The (010) facet of Al$_{2}$Ba$_{3}$Se$_{6}$ (C2/c) (terminated by Ba over 2 Se) was studied in r2SCAN+rVV10, where its calculated E$_{g}$,surf equals 2.98 eV. The (1-10) facet of Nb$_{2}$Se$_{9}$ (P-1) (terminated by Se over Se and Se) was studied in r2SCAN+rVV10, where its calculated E$_{g}$,surf equals 0.90 eV. Within DFT (r2SCAN), the (210) facet of Dion–Jacobson Nb$_{2}$BiCsO$_{7}$ (terminated by O over O, O, Nb and CsBiO) is found to have a calculated E$_{g}$,surf of 2.69 eV. Within DFT (r2SCAN), the (110) facet of cubic SnSrO$_{3}$ (terminated by a half-occupied layer of O over SrSnO) is found to have a calculated E$_{g}$,surf of 1.75 eV.